First-principles data

| crystal | space group | system | method | remark | result |
|---|---|---|---|---|---|
| wolframite-type gallium tantalate | - | F interstitial (F<sub>i</sub>) | r²SCAN, against HSE06's band edges | - | acceptor transition level relative to the valence band maximum 2.38 eV; depth ΔE of the deepest defect level from the closer of E<sub>c</sub> and E<sub>v</sub> 2.38 eV |
| ordered Mg<sub>0.25</sub>Cd<sub>0.75</sub>I<sub>2</sub> | P6<sub>3</sub>mc | Na incorporated on the Cd sublattice (NaCd) | r²SCAN+rVV10, against HSE06's band edges | - | acceptor transition level relative to the valence band maximum 0.68 eV; depth ΔE of the deepest defect level from the closer of E<sub>c</sub> and E<sub>v</sub> 0.68 eV; acceptor-related photoluminescence band maximum ħω_max 1.53 eV; classical capture barrier height in the configuration coordinate diagram 0.64 eV |
| Mg3P2 | Ia-3 | Li on Mg's site | r²SCAN, against HSE06's band edges | - | acceptor transition level relative to the valence band maximum 0.42 eV; depth ΔE of the deepest defect level from the closer of E<sub>c</sub> and E<sub>v</sub> 0.42 eV |
| CdCsLaTe<sub>3</sub> | Cmcm | Ca incorporated on the La sublattice (CaLa) | r²SCAN, against HSE06's band edges | - | acceptor transition level relative to the valence band maximum 0.54 eV; depth ΔE of the deepest defect level from the closer of E<sub>c</sub> and E<sub>v</sub> 0.54 eV |
| Al<sub>2</sub>MgS<sub>2</sub>Te<sub>2</sub> | R-3m | Li incorporated on the Mg sublattice (LiMg) | r²SCAN+rVV10, against HSE06's band edges | - | acceptor transition level relative to the valence band maximum 0.54 eV; depth ΔE of the deepest defect level from the closer of E<sub>c</sub> and E<sub>v</sub> 0.54 eV; defect-related photoluminescence (PL) peak energy 2.09 eV; classical capture barrier height in the configuration coordinate diagram 2.59 eV |
| GaO<sub>6</sub>SbSr<sub>2</sub> | I4/m | Na incorporated on the Sr sublattice (NaSr) | r²SCAN, against HSE06's band edges | - | acceptor transition level relative to the valence band maximum 0.68 eV; depth ΔE of the deepest defect level from the closer of E<sub>c</sub> and E<sub>v</sub> 0.68 eV |
| Ba<sub>9</sub>La<sub>2</sub>S<sub>12</sub> | C2/m | K incorporated on the Ba sublattice (KBa) | r²SCAN+rVV10, against HSE06's band edges | - | acceptor transition level relative to the valence band maximum 0.73 eV |
| BeCu<sub>2</sub>GeS<sub>4</sub> | I-42m | Cu monovacancy (VCu) | a hydrogen-like model (on r²SCAN+rVV10's band mass) | a hydrogen-like estimate | acceptor transition level relative to the valence band maximum 0.09 eV; depth ΔE of the deepest defect level from the closer of E<sub>c</sub> and E<sub>v</sub> 0.09 eV |
| AlAs<sub>2</sub>CsS<sub>5</sub> | P1 | Ge incorporated on the As sublattice (GeAs) | r²SCAN, against HSE06's band edges | - | acceptor transition level relative to the valence band maximum 1.53 eV; depth ΔE of the deepest defect level from the closer of E<sub>c</sub> and E<sub>v</sub> 1.28 eV |
| AgAlSeTe | I2<sub>1</sub>2<sub>1</sub>2<sub>1</sub> | As incorporated on the Se sublattice (AsSe) | r²SCAN+rVV10, against HSE06's band edges | - | acceptor transition level relative to the valence band maximum 1.01 eV; depth ΔE of the deepest defect level from the closer of E<sub>c</sub> and E<sub>v</sub> 1.01 eV |
| Ga<sub>2</sub>InTe<sub>3</sub> | C2/m | Cd incorporated on the In sublattice (CdIn) | r²SCAN+rVV10, against HSE06's band edges | - | acceptor transition level relative to the valence band maximum 0.11 eV; depth ΔE of the deepest defect level from the closer of E<sub>c</sub> and E<sub>v</sub> 0.11 eV |
| AlO<sub>5</sub>ScTi | Pnma | Be incorporated on the Al sublattice (BeAl) | r²SCAN, against HSE06's band edges | - | acceptor transition level relative to the valence band maximum 1.98 eV; depth ΔE of the deepest defect level from the closer of E<sub>c</sub> and E<sub>v</sub> 1.98 eV |
| AcNbO<sub>4</sub> | I4<sub>1</sub>/a | Zr incorporated on the Nb sublattice (ZrNb) | r²SCAN, against HSE06's band edges | - | acceptor transition level relative to the valence band maximum 1.34 eV; depth ΔE of the deepest defect level from the closer of E<sub>c</sub> and E<sub>v</sub> 1.34 eV |
| HfLa<sub>2</sub>O<sub>5</sub> | Pnma | O monovacancy (VO) | r²SCAN, against HSE06's band edges | - | acceptor transition level relative to the valence band maximum 4.77 eV; depth ΔE of the deepest defect level from the closer of E<sub>c</sub> and E<sub>v</sub> 2.11 eV |
| SnSr<sub>3</sub>Te<sub>4</sub> | Cmmm | Na incorporated on the Sr sublattice (NaSr) | r²SCAN, against HSE06's band edges | - | acceptor transition level relative to the valence band maximum 0.28 eV; depth ΔE of the deepest defect level from the closer of E<sub>c</sub> and E<sub>v</sub> 0.28 eV; acceptor-related photoluminescence band maximum ħω_max 1.76 eV; classical capture barrier height in the configuration coordinate diagram 2.41 eV |
| NiHf3S6 | P31m | Sc on Hf's site | r²SCAN, against HSE06's band edges | - | acceptor transition level relative to the valence band maximum 0.41 eV; depth ΔE of the deepest defect level from the closer of E<sub>c</sub> and E<sub>v</sub> 0.41 eV |
| delafossite copper scandium oxide | R-3m | N incorporated on the O sublattice (NO) | r²SCAN, against HSE06's band edges | - | acceptor transition level relative to the valence band maximum 0.76 eV; depth ΔE of the deepest defect level from the closer of E<sub>c</sub> and E<sub>v</sub> 0.76 eV; acceptor-related photoluminescence band maximum ħω_max 2.37 eV; classical capture barrier height in the configuration coordinate diagram 3.04 eV |
| Sc2Mo3O12 | Pbcn | interstitial H | r²SCAN, against HSE06's band edges | - | acceptor transition level relative to the valence band maximum 4.88 eV; ΔE<sub>form</sub>(H_i, q = +1, E<sub>F</sub> = E<sub>VBM</sub>) for a H<sub>2</sub> gas reservoir -2.46 eV |
| Cl<sub>16</sub>H<sub>2</sub>Mg<sub>9</sub>O<sub>2</sub>S<sub>24</sub>W<sub>12</sub> | P3 | P incorporated on the S sublattice (PS) | a hydrogen-like model (on r²SCAN+rVV10's band mass) | a hydrogen-like estimate | acceptor transition level relative to the valence band maximum 0.22 eV; depth ΔE of the deepest defect level from the closer of E<sub>c</sub> and E<sub>v</sub> 0.22 eV |
| O<sub>2</sub>Sc<sub>2</sub>Se | P2<sub>1</sub>/m | Cr incorporated on the Sc sublattice (CrSc) | r²SCAN, against HSE06's band edges | - | acceptor transition level relative to the valence band maximum 1.81 eV; depth ΔE of the deepest defect level from the closer of E<sub>c</sub> and E<sub>v</sub> 1.19 eV |
| AlTe | C2/m | Sb on Te's site | r²SCAN+rVV10, against HSE06's band edges | - | acceptor transition level relative to the valence band maximum 0.67 eV; depth ΔE of the deepest defect level from the closer of E<sub>c</sub> and E<sub>v</sub> 0.67 eV; acceptor-related photoluminescence band maximum ħω_max 1.34 eV; classical capture barrier height in the configuration coordinate diagram 3.05 eV |
| Be<sub>3</sub>Se<sub>4</sub>Zn | Pmn2<sub>1</sub> | Li incorporated on the Be sublattice (LiBe) | r²SCAN+rVV10, against HSE06's band edges | - | acceptor transition level relative to the valence band maximum 0.46 eV; depth ΔE of the deepest defect level from the closer of E<sub>c</sub> and E<sub>v</sub> 0.46 eV |
| Ba3PtZrSe2S4 | Cc | K on Ba's site | r²SCAN, against HSE06's band edges | - | acceptor transition level relative to the valence band maximum 0.49 eV; depth ΔE of the deepest defect level from the closer of E<sub>c</sub> and E<sub>v</sub> 0.49 eV; acceptor-related photoluminescence band maximum ħω_max 1.55 eV; classical capture barrier height in the configuration coordinate diagram 1.48 eV |
| high-temperature germanium(IV) sulfide | - | P incorporated on the S sublattice (PS) | r²SCAN+rVV10, against HSE06's band edges | - | acceptor transition level relative to the valence band maximum 2.06 eV; depth ΔE of the deepest defect level from the closer of E<sub>c</sub> and E<sub>v</sub> 1.41 eV; acceptor-related photoluminescence band maximum ħω_max 1.07 eV; classical capture barrier height in the configuration coordinate diagram 0.85 eV |
| InAlSi2Se4S2 | I4/mcm | In vacancy | a hydrogen-like model (on r²SCAN+rVV10's band mass) | a hydrogen-like estimate | acceptor transition level relative to the valence band maximum 0.05 eV; depth ΔE of the deepest defect level from the closer of E<sub>c</sub> and E<sub>v</sub> 0.05 eV |
| perovskite calcium tin oxide | - | Ga incorporated on the Sn sublattice (GaSn) | r²SCAN, against HSE06's band edges | - | acceptor transition level relative to the valence band maximum 1.21 eV; depth ΔE of the deepest defect level from the closer of E<sub>c</sub> and E<sub>v</sub> 1.21 eV |
| CdBeS2 | I-42d | P on S's site | r²SCAN+rVV10, against HSE06's band edges | - | acceptor transition level relative to the valence band maximum 1.32 eV; depth ΔE of the deepest defect level from the closer of E<sub>c</sub> and E<sub>v</sub> 1.32 eV; acceptor-related photoluminescence band maximum ħω_max 1.87 eV; classical capture barrier height in the configuration coordinate diagram 2.35 eV |
| M-yttrium niobate | - | Ar interstitial (Ar<sub>i</sub>) | r²SCAN, against HSE06's band edges | - | acceptor transition level relative to the valence band maximum 4.43 eV |
| Be<sub>3</sub>S<sub>2</sub>Se | Pmc2<sub>1</sub> | N incorporated on the Se sublattice (NSe) | a hydrogen-like model (on r²SCAN's band mass) | a hydrogen-like estimate | acceptor transition level relative to the valence band maximum 0.15 eV; depth ΔE of the deepest defect level from the closer of E<sub>c</sub> and E<sub>v</sub> 0.15 eV |
| BeS<sub>4</sub>Zn<sub>3</sub> | Pmn2<sub>1</sub> | P incorporated on the S sublattice (PS) | r²SCAN+rVV10, against HSE06's band edges | - | acceptor transition level relative to the valence band maximum 1.17 eV; depth ΔE of the deepest defect level from the closer of E<sub>c</sub> and E<sub>v</sub> 1.17 eV; acceptor-related photoluminescence band maximum ħω_max 2.53 eV; classical capture barrier height in the configuration coordinate diagram 4.14 eV |
| cubic zinc sulphide | - | P incorporated on the S sublattice (PS) | r²SCAN+rVV10, against HSE06's band edges | - | acceptor transition level relative to the valence band maximum 1.12 eV; depth ΔE of the deepest defect level from the closer of E<sub>c</sub> and E<sub>v</sub> 1.12 eV; acceptor-related photoluminescence band maximum ħω_max 1.96 eV |
| K2NiF4-type strontium orthostannate | I4/mmm | Na incorporated on the Sr sublattice (NaSr) | r²SCAN, against HSE06's band edges | - | acceptor transition level relative to the valence band maximum 1.13 eV; depth ΔE of the deepest defect level from the closer of E<sub>c</sub> and E<sub>v</sub> 1.13 eV |